Formula	Space group	System	Theory	Remark	Three-axis average of the transverse orbital MR at a field-mean free path product of 100 T nm [%]	Three-axis average of the transverse orbital MR at a field-mean free path product of 1000 T nm [%]	Longitudinal orbital MR ratio [ρ(B) − ρ(0)]/ρ(0) at Bℓ = 100 T nm, three-axis mean [%]	Longitudinal orbital MR ratio [ρ(B) − ρ(0)]/ρ(0) at Bℓ = 1000 T nm, three-axis mean [%]
tetragonal ZrNi2Si2	No. 139	r2SCAN lattice parameters and atomic positions	HSE06 + Boltzmann transport with a constant mean free path	not checked against measurements	0.67	23	0.29	15
purple plague (AuAl2)	No. 225	r2SCAN lattice parameters and atomic positions	LAK + Boltzmann transport with a constant mean free path	not checked against measurements	0.73	21	0.74	18
NaTl	Cmcm	r2SCAN structure, axes c < b < a	r²SCAN with spin–orbit coupling + Boltzmann transport with a constant mean free path	not checked against measurements	3.2	78	0.91	18
orthorhombic CaRh2B2	No. 70	r²SCAN geometry, a < b < c setting	PBEsol + Boltzmann transport with a constant mean free path	not checked against measurements	2.5	73	0.80	16
hexagonal Lu3Ni8Al	No. 194	r2SCAN lattice parameters and atomic positions	r²SCAN with spin–orbit coupling + Boltzmann transport with a constant mean free path	not checked against measurements	4.8	88	2.1	25
hexagonal La7Pd3	No. 186	r2SCAN lattice parameters and atomic positions	PBEsol + Boltzmann transport with a constant mean free path	not checked against measurements	4.8	130	2.4	41
tetragonal YCuAs2	No. 129	r2SCAN lattice parameters and atomic positions	LAK + Boltzmann transport with a constant mean free path	not checked against measurements	1.1	46	0.33	4.3
rhombohedral Zr2Be17	No. 166	r2SCAN lattice parameters and atomic positions	PBEsol + Boltzmann transport with a constant mean free path	not checked against measurements	3.3	68	2.0	30
LiZrSe2	P-3m1	r2SCAN structure	r²SCAN + Boltzmann transport with a constant mean free path	not checked against measurements; the lattice has imaginary phonons at 295 K in one or more functionals	0.33	18	0.12	8.7
orthorhombic YMg4Cu	No. 65	crystal structure from r2SCAN, cell edges c, a, b in order of increasing length	r²SCAN with spin–orbit coupling + Boltzmann transport with a constant mean free path	not checked against measurements	8.0	110	4.1	38
Ti2PbC	P63/mmc	r2SCAN structure	HSE06 + Boltzmann transport with a constant mean free path	not checked against measurements	1.1	34	0.58	9.3
LaIr5	P6/mmm	r2SCAN structure	LAK + Boltzmann transport with a constant mean free path	not checked against measurements	3.1	69	1.5	22
rock-salt SnAs	Fm-3m	r2SCAN structure	HSE06 + Boltzmann transport with a constant mean free path	not checked against measurements	0.24	9.1	0.061	3.5
sudburyite (PdSb)	No. 194	r2SCAN lattice parameters and atomic positions	r²SCAN + Boltzmann transport with a constant mean free path	not checked against measurements	1.1	31	0.65	14
Li2CuP	P63/mmc	r2SCAN structure	r²SCAN + Boltzmann transport with a constant mean free path	not checked against measurements	2.0	53	0.11	2.0
Pt5AgSi	P4/mmm	r2SCAN structure	r²SCAN + Boltzmann transport with a constant mean free path	not checked against measurements	3.0	57	1.3	21
rhombohedral La2Zn17	No. 166	r2SCAN lattice parameters and atomic positions	PBEsol + Boltzmann transport with a constant mean free path	not checked against measurements	4.1	100	2.2	28
Lu2Pd2In	P4/mbm	r2SCAN structure	PBEsol + Boltzmann transport with a constant mean free path	not checked against measurements	3.6	72	0.91	9.7
trigonal ZrCu2P2	No. 164	r2SCAN lattice parameters and atomic positions	LAK + Boltzmann transport with a constant mean free path	not checked against measurements	2.6	91	1.2	30
hexagonal CsK2	No. 194	r2SCAN lattice parameters and atomic positions	PBEsol + Boltzmann transport with a constant mean free path	not checked against measurements	5.9	110	2.9	38
orthorhombic V3CP	No. 63	geometry optimized at the r²SCAN level, axis convention a < c < b	r²SCAN + Boltzmann transport with a constant mean free path	not checked against measurements	1.8	43	0.83	17
ZrNiH3	Cmcm	r2SCAN structure, axes a < c < b	LAK + Boltzmann transport with a constant mean free path	not checked against measurements	0.58	20	0.16	5.6
orthorhombic La3Ru8B6	No. 69	r²SCAN geometry, a < b < c setting	HSE06 + Boltzmann transport with a constant mean free path	not checked against measurements	3.0	69	1.0	16
tetragonal Ti2ReB2	No. 127	r2SCAN lattice parameters and atomic positions	PBEsol + Boltzmann transport with a constant mean free path	not checked against measurements	1.4	39	0.65	7.2
trigonal IrTe2	-	r2SCAN lattice parameters and atomic positions	r²SCAN with spin–orbit coupling + Boltzmann transport with a constant mean free path	not checked against measurements; without dispersion, so weakly bound layers or chains may lie too far apart	0.45	21	0.48	25
rhombohedral LaRh3	No. 166	r2SCAN lattice parameters and atomic positions	r²SCAN with spin–orbit coupling + Boltzmann transport with a constant mean free path	not checked against measurements	2.5	62	1.0	20
La2IrIn8	P4/mmm	r2SCAN structure	r²SCAN + Boltzmann transport with a constant mean free path	not checked against measurements	3.7	74	1.8	24
LuSn2	Cmcm	r2SCAN structure, axes c < a < b	r²SCAN + Boltzmann transport with a constant mean free path	not checked against measurements	2.0	48	1.1	23
antiperovskite Y3TlC	-	r2SCAN lattice parameters and atomic positions	r²SCAN + Boltzmann transport with a constant mean free path	not checked against measurements; its Fermi surface is small, so slight doping could change this greatly	8.5	260	1.9	12
Chevrel phase LuMo6S8	-	r2SCAN lattice parameters and atomic positions	r²SCAN + Boltzmann transport with a constant mean free path	not checked against measurements	1.2	29	0.45	15
C36 NbZn2	-	r2SCAN lattice parameters and atomic positions	HSE06 + Boltzmann transport with a constant mean free path	not checked against measurements	2.3	64	0.57	10
hexagonal BaAg5	No. 191	r2SCAN lattice parameters and atomic positions	PBEsol + Boltzmann transport with a constant mean free path	not checked against measurements	3.9	76	2.0	32